ordered Mg0.75Cd0.25S (P-43m) | r2SCAN | lowest optical phonon at the zone centre (negative if imaginary) 82.86 cm⁻¹ | mean lattice thermal conductivity at 300 K 12.53 W/(m K) | mean lattice thermal conductivity at 300 K with a single isotope of each element 12.98 W/(m K)
MgSeTeZn (I212121), at a pressure of 8 GPa | HSE06 | lowest optical phonon at the zone centre (negative if imaginary) 43.59 cm⁻¹
Mn2Pb3Se2Te3 (R3m) | SevenNet-l3i5 (machine-learned potential) (remark: not the ground state) | lowest optical phonon at the zone centre (negative if imaginary) 29.75 cm⁻¹
Mn (R-3m), at a pressure of 15 GPa | MEAM (force field) | lowest optical phonon at the zone centre (negative if imaginary) 82.87 cm⁻¹
CoFeSnV (F-43m) | SevenNet-l3i5 (machine-learned potential) | lowest optical phonon at the zone centre (negative if imaginary) 83.23 cm⁻¹
MoV2 (Fmmm) | PBEsol | lowest optical phonon at the zone centre (negative if imaginary) 165.6 cm⁻¹ | electron-phonon coupling constant λ 0.529 | electrons' mean free path at 300 K 5.567 nm
Hf2Pt2Sr (I4/mmm) | PET-OMat-S (machine-learned potential) | lowest optical phonon at the zone centre (negative if imaginary) 98.28 cm⁻¹
CrPt (P4/mmm) | MACE-MPA-0 (machine-learned potential) (remark: not the ground state) | lowest optical phonon at the zone centre (negative if imaginary) 152.2 cm⁻¹
ZrSc7Bi4 (I-42m) | PET-OMat-S (machine-learned potential) | lowest optical phonon at the zone centre (negative if imaginary) 48.66 cm⁻¹
MgMo2O4 (Fd-3m) | r2SCAN | lowest optical phonon at the zone centre (negative if imaginary) -538.4 cm⁻¹
Cl6Ge2Ni (P-3) | r²SCAN+rVV10 | lowest optical phonon at the zone centre (negative if imaginary) 65.33 cm⁻¹
half-Heusler GeIrNb | PBEsol | lowest optical phonon at the zone centre (negative if imaginary) 199.7 cm⁻¹ | birefringence (extraordinary less ordinary index) 0.000
Pd5Pt (P4/mmm) | MACE-MPA-0 (machine-learned potential) | lowest optical phonon at the zone centre (negative if imaginary) 62.06 cm⁻¹
NbAu (P4/mmm) | HSE06 | lowest optical phonon at the zone centre (negative if imaginary) 133.3 cm⁻¹
NbV2C2 (R-3m) | PET-MAD-S 1.6 (machine-learned potential) | lowest optical phonon at the zone centre (negative if imaginary) 137.9 cm⁻¹
ZnCN2 (I-42d) | PBEsol | lowest optical phonon at the zone centre (negative if imaginary) 56.10 cm⁻¹ | mean electronic relative permittivity 3.704 | long-wavelength refractive index (mean over directions) 1.925 | birefringence (extraordinary less ordinary index) 0.482